Simulation summary

interstitial F in amorphous InGaZnO4 of low density (5.53 g/cm³), at a site where it rests at charge -1 as a fluoride ion, with F bonded to Zn at 1.97 Å, In at 2.29 Å, Zn at 2.38 Å, Fermi level at the conduction band minimum, against ½F2; HSE06 (remark: a learned potential made the glass; not checked against measurements; one site in one model); formation energy (charge -1) -3.01 eV
alpha-quartz silica (P3₂21), complex formed by a C substitutional on O and a H interstitial (C_O–Hᵢ), net spin 0 μB at charge +1 and 1 μB at charge 0; HISS (remark: such values missed their lab check); vertical emission energy if radiative (electron capture at charge +1) 5.56 eV; vertical photoionization energy (electron release from charge 0) 7.94 eV; vertical emission energy if radiative (hole capture at charge 0) 1.04 eV; vertical photoionization energy (hole release from charge +1) 3.41 eV